First-principles data

r2SCAN+rVV10 predicts that InCl3 adsorbed on hydroxylated monoclinic HfO2(-111), with 2.3 terminal OH and 2.3 bridging OH per nm² (coverage 0.76 per nm², intact) has a shortest bond from adsorbate Cl to surface Hf of 2.63 Å, a shortest bond from adsorbate In to surface O of 2.12 Å and a largest change in In-Cl bond length on adsorption of 0.238 Å.